Relaxed structures from a DFT study of these cases:
- interstitial Br in CoAl (Pm-3m)
- a neutral Al vacancy in CoAl (Pm-3m)
- Br trapped at a vacancy of Al in CoAl (Pm-3m)
- a neutral Co vacancy in CoAl (Pm-3m)
- Br trapped at a vacancy of Co in CoAl (Pm-3m)
- Br migration by the interstitial mechanism in CoAl (Pm-3m)

They can include metastable forms, forms that only their symmetry keeps from distorting, and reference structures, such as a clean host or a free molecule. Many lattices were held, and may come from another functional. Learned potentials proposed many of the starting structures, and made any amorphous part.

A supercell (54 Al, 1 Br and 54 Co atoms), relaxed in r2SCAN:
109
Lattice="8.4637 0 8.4637 0 8.4637 8.4637 0 -8.4637 8.4637" pbc="T T T"
Al 1.411 -1.438 4.238
Al 1.428 1.36 4.281
Co 2.819 2.821 5.646
Co 2.833 -0.005 5.65
Al 1.427 -4.179 6.998
Al 1.411 -1.383 7.043
Al 4.258 -1.376 7.032
Al 4.232 1.422 7.044
Al 1.41 1.421 7.061
Al 1.41 4.223 7.06
Co 2.898 -2.724 8.379
Co 5.644 -2.811 8.46
Co 2.84 0.035 8.45
Co 5.642 -0.001 8.457
Co 2.829 2.821 8.459
Co 2.84 5.609 8.451
Al 1.605 -7.66 9.876
Br 0.876 -5.641 9.864
Al 4.252 -4.206 9.873
Al 1.605 -3.623 9.876
Al 4.247 -1.377 9.872
Al 7.06 -1.422 9.872
Al 1.403 -1.227 9.872
Al 1.414 1.443 9.872
Al 4.242 1.43 9.872
Al 7.022 1.387 9.872
Al 1.414 4.201 9.872
Al 4.242 4.213 9.872
Al 1.403 6.871 9.872
Co 2.848 -5.642 11.303
Co 5.644 -2.81 11.284
Co 2.84 0.035 11.294
Co 5.642 -0.001 11.287
Co 8.445 -0.042 11.32
Co 2.829 2.822 11.285
Co 5.647 2.821 11.3
Co 2.84 5.608 11.294
Co 5.642 5.644 11.287
Co 2.9 -2.722 11.368
Co 2.9 8.366 11.367
Co 8.329 2.822 11.697
Al 4.235 -7.051 12.693
Al 1.428 -4.18 12.745
Al 4.235 -4.233 12.693
Al 7.046 -4.237 12.672
Al 1.41 -1.383 12.701
Al 4.258 -1.374 12.713
Al 7.048 -1.422 12.698
Al 1.41 1.421 12.684
Al 4.232 1.423 12.7
Al 1.409 4.223 12.683
Al 4.232 4.221 12.7
Al 4.258 7.017 12.713
Al 6.995 1.353 12.764
Al 6.995 4.29 12.763
Co 5.626 -5.642 14.076
Co 2.833 -2.815 14.114
Co 5.634 -2.814 14.083
Co 8.459 -2.808 14.086
Co 2.832 -0.004 14.095
Co 5.635 -0.006 14.125
Co 8.459 -0.012 14.121
Co 2.819 2.822 14.099
Co 5.627 2.822 14.131
Co 2.833 5.648 14.094
Co 5.636 5.649 14.125
Co 8.459 5.655 14.121
Co 8.447 2.822 14.178
Al 6.992 -7.113 15.443
Al 6.993 -4.171 15.443
Al 4.232 -4.243 15.508
Al 1.41 -1.438 15.507
Al 4.257 -1.445 15.495
Al 7.049 -1.397 15.51
Al 1.427 1.359 15.463
Al 4.235 1.413 15.515
Al 7.046 1.418 15.535
Al 4.235 4.23 15.515
Al 7.046 4.226 15.535
Al 7.049 7.041 15.511
Co 8.323 -5.643 16.502
Co 2.897 -0.096 16.843
Co 5.646 -5.642 16.907
Co 5.642 -2.819 16.92
Co 8.446 -2.779 16.888
Co 5.644 -0.009 16.924
Co 8.452 0.03 16.917
Co 2.849 2.821 16.906
Co 5.638 2.822 16.936
Co 8.461 2.822 16.937
Co 8.452 5.614 16.917
Co 8.445 8.422 16.889
Al 7.022 -4.208 18.335
Al 4.247 -1.443 18.336
Al 7.06 -1.398 18.336
Al 4.252 1.386 18.336
Al 7.049 1.417 18.336
Al 7.049 4.227 18.336
Co 5.644 -0.01 19.748
Co 5.638 2.822 19.736
Co 8.46 2.822 19.734
Co 8.445 -2.779 19.783
Co 8.452 0.029 19.755
Co 8.452 5.615 19.754
Al 7.046 1.417 21.136
Al 7.049 -1.399 21.161
Co 5.635 -0.007 22.546
Co 8.459 -0.012 22.55
Co 8.446 2.822 22.491

A supercell (53 Al, 1 Br and 54 Co atoms), relaxed in r2SCAN:
108
Lattice="8.4637 0 8.4637 0 8.4637 8.4637 0 -8.4637 8.4637" pbc="T T T"
Al 1.412 -1.483 4.231
Br 1.396 1.387 4.234
Co 2.838 -0.018 5.66
Al 1.411 -4.234 7.051
Al 1.412 -1.417 7.06
Al 4.234 -1.412 7.055
Al 1.414 1.413 7.121
Al 4.238 1.412 7.059
Al 1.412 4.238 7.059
Co -0.001 -2.822 8.464
Co 2.824 -2.821 8.465
Co 5.644 -2.821 8.464
Co 2.827 -0.004 8.476
Co 5.643 -0.001 8.464
Co 2.826 2.825 8.477
Co -0.001 5.642 8.465
Al 1.413 -7.05 9.808
Al 1.412 -4.226 9.87
Al 4.234 -4.231 9.873
Al 1.411 -1.408 9.877
Al 4.233 -1.411 9.875
Al 7.052 -1.412 9.873
Al 1.411 1.41 9.886
Al 4.23 1.411 9.877
Al 7.048 1.411 9.869
Al 1.411 4.229 9.878
Al 4.233 4.233 9.874
Al 1.412 7.047 9.87
Co 2.841 -5.625 11.267
Co 2.826 -2.81 11.281
Co 5.644 -2.821 11.284
Co 0.002 0.001 11.288
Co 2.821 0.001 11.287
Co 5.633 -0.004 11.281
Co 8.45 -0.014 11.269
Co 0.002 2.819 11.287
Co 2.821 2.82 11.287
Co 5.631 2.826 11.281
Co 2.826 5.631 11.281
Al 4.296 -7.051 12.697
Al 1.414 -4.169 12.697
Al 4.237 -4.227 12.697
Al 7.056 -4.234 12.696
Al 1.412 -1.401 12.696
Al 4.231 -1.408 12.696
Al 7.048 -1.416 12.696
Al 1.412 1.41 12.696
Al 4.221 1.411 12.696
Al 6.985 1.413 12.697
Al 1.411 4.22 12.696
Al 4.231 4.23 12.696
Al 7.049 4.237 12.697
Al 4.239 7.047 12.696
Co 2.839 -5.624 14.125
Co 5.655 -5.638 14.112
Co 2.826 -2.809 14.111
Co 5.644 -2.821 14.109
Co 8.461 -2.832 14.111
Co 0.002 0.001 14.105
Co 2.821 0.001 14.106
Co 5.633 -0.003 14.111
Co 8.451 -0.015 14.124
Co 0.002 2.82 14.106
Co 2.821 2.82 14.106
Co 5.632 2.825 14.111
Co 8.45 2.839 14.125
Co 2.826 5.63 14.111
Co 5.644 5.642 14.109
Al 7.056 -7.054 15.515
Al 4.234 -4.23 15.52
Al 7.053 -4.231 15.517
Al 1.411 -1.408 15.515
Al 4.234 -1.411 15.517
Al 7.053 -1.412 15.519
Al 1.411 1.411 15.507
Al 4.231 1.411 15.515
Al 7.049 1.411 15.523
Al 4.233 4.232 15.518
Al 7.053 4.233 15.519
Al 7.054 7.053 15.517
Co 5.643 -5.641 16.928
Co 8.461 -5.638 16.916
Co 2.824 -2.821 16.928
Co 5.644 -2.821 16.929
Co 2.826 -0.004 16.917
Co 5.643 -0.002 16.928
Co 8.461 -0.004 16.94
Co 2.826 2.825 16.915
Co 5.644 2.823 16.928
Co 8.461 2.825 16.94
Al 7.053 -4.231 18.338
Al 4.234 -1.412 18.338
Al 7.054 -1.411 18.339
Al 4.238 1.411 18.333
Al 7.056 1.41 18.341
Al 7.053 4.232 18.339
Co 8.451 -5.626 19.734
Co 5.644 -2.822 19.747
Co 8.461 -2.811 19.745
Co 2.838 -0.015 19.733
Co 5.654 -0.003 19.745
Co 5.654 2.825 19.745
Co 8.461 5.631 19.745
Al 7.056 -1.409 21.16
Al 7.063 1.41 21.16
Co 8.461 -2.811 22.575
Co 5.654 -0.003 22.575
Co 8.461 -0.004 25.381

A supercell (54 Al, 1 Br and 53 Co atoms), relaxed in r2SCAN:
108
Lattice="8.4637 0 8.4637 0 8.4637 8.4637 0 -8.4637 8.4637" pbc="T T T"
Br -0.001 0.001 0.003
Co 0 -2.822 2.823
Co 2.823 0 2.823
Co 0 2.822 2.823
Co 0 0 2.864
Al 1.409 -1.409 4.245
Al 1.409 1.409 4.245
Co 0 -5.641 5.64
Co 0 -2.82 5.643
Co 2.821 -2.821 5.643
Co 2.82 0 5.643
Co 5.641 0 5.64
Co 0 2.82 5.643
Co 2.821 2.821 5.643
Co 0 0 5.665
Al 1.409 -4.218 7.055
Al 1.408 -1.407 7.056
Al 4.218 -1.408 7.055
Al 1.408 1.408 7.056
Al 4.218 1.409 7.055
Al 1.409 4.218 7.055
Co 0 -5.6 8.463
Co 2.823 -5.641 8.464
Co 0 -2.798 8.464
Co 2.821 -2.821 8.464
Co 5.641 -2.822 8.464
Co 0 0 8.464
Co 2.798 0 8.464
Co 5.6 0 8.464
Co 0 2.799 8.464
Co 2.821 2.821 8.464
Co 5.641 2.823 8.464
Co 0 5.6 8.464
Co 2.823 5.642 8.464
Al 1.409 -4.218 9.872
Al 4.232 -4.232 9.87
Al 1.408 -1.407 9.871
Al 4.218 -1.408 9.873
Al 1.408 1.408 9.871
Al 4.218 1.409 9.872
Al 1.409 4.218 9.872
Al 4.232 4.232 9.87
Al 1.49 -6.974 9.953
Al 6.974 -1.49 9.953
Al 6.974 1.49 9.953
Al 1.49 6.974 9.952
Co 2.846 -5.618 11.309
Co 5.643 -5.642 11.284
Co 0 -2.82 11.284
Co 2.821 -2.821 11.284
Co 5.618 -2.845 11.31
Co 0 0 11.263
Co 2.82 0 11.284
Co 5.642 0 11.287
Co 0 2.82 11.284
Co 2.821 2.821 11.284
Co 5.619 2.846 11.309
Co 2.846 5.619 11.309
Al 4.232 -7.058 12.696
Al 1.406 -4.231 12.696
Al 4.232 -4.231 12.696
Al 7.058 -4.232 12.696
Al 1.409 -1.409 12.682
Al 4.232 -1.405 12.696
Al 7.055 -1.409 12.709
Al 1.409 1.41 12.682
Al 4.232 1.406 12.696
Al 7.055 1.409 12.709
Al 1.406 4.232 12.695
Al 4.232 4.232 12.696
Al 7.058 4.232 12.696
Al 4.232 7.058 12.695
Co 5.619 -5.618 14.082
Co 0 -2.822 14.104
Co 2.845 -2.845 14.082
Co 5.643 -2.821 14.107
Co 0 0 14.063
Co 2.823 0 14.104
Co 5.644 0 14.107
Co 2.846 2.846 14.082
Co 5.643 2.821 14.107
Co 5.619 5.619 14.082
Al 6.974 -6.974 15.439
Al 1.489 -1.489 15.439
Al 1.49 1.49 15.438
Al 6.975 6.975 15.439
Al 4.232 -4.231 15.521
Al 7.056 -4.218 15.519
Al 4.246 -1.408 15.519
Al 7.057 -1.407 15.52
Al 4.246 1.409 15.519
Al 7.057 1.408 15.52
Al 4.232 4.232 15.521
Al 7.056 4.218 15.519
Co 5.643 -2.821 16.927
Co 2.865 0 16.927
Co 5.666 0 16.927
Co 5.643 2.821 16.927
Al 7.056 -4.218 18.336
Al 4.246 -1.408 18.336
Al 7.057 -1.407 18.335
Al 4.246 1.409 18.336
Al 7.057 1.408 18.335
Al 7.056 4.218 18.336
Co 5.643 -2.821 19.748
Co 5.644 0 19.748
Al 7.055 -1.409 21.146
Al 7.055 1.41 21.146
